{"compound": "CuNiSb", "space_group": "P4/nmm", "method": "HSEsol", "computed bandgap [eV]": 0.00}